Compound, Space group, Theory, Result
Y₂Ru₅Zn₅ intermetallic, Pmmm, DFT (r2SCAN), mean Bader charge (Y) 1.77 e; mean Bader charge (Ru) -0.66 e; mean Bader charge (Zn) -0.05 e
Y₂AgZn₁₆ intermetallic, R3m, DFT (r2SCAN), mean Bader charge (Y) 1.63 e; mean Bader charge (Ag) -0.47 e; mean Bader charge (Zn) -0.17 e
La4AgTe2Se, P2/m, r2SCAN+rVV10, mean Bader charge (Ag) -1.63 e; mean Bader charge (La) 1.50 e; mean Bader charge (Te) -1.42 e; mean Bader charge (Se) -1.52 e
chromium fluoride CrF₃, Pnma, r2SCAN+U, mean Bader charge (Cr) 2.11 e; mean Bader charge (F) -0.70 e
TiNbZn₄ intermetallic, Pmmm, DFT (r2SCAN), mean Bader charge (Ti) 1.21 e; mean Bader charge (Nb) 0.85 e; mean Bader charge (Zn) -0.52 e
gold indium antimonide Au₂InSb, P6̄m2, DFT (r2SCAN), mean Bader charge (Au) -0.59 e; mean Bader charge (In) 0.81 e; mean Bader charge (Sb) 0.37 e
Er₄Co₃Ga₁₆ intermetallic, P4/mmm, DFT (r2SCAN), mean Bader charge (Er) 1.45 e; mean Bader charge (Co) -0.55 e; mean Bader charge (Ga) -0.26 e
Ba₇BiSb₂O₂, I4/mmm, r2SCAN+rVV10, mean Bader charge (Ba) 1.25 e; mean Bader charge (Bi) -1.90 e; mean Bader charge (Sb) -1.93 e; mean Bader charge (O) -1.49 e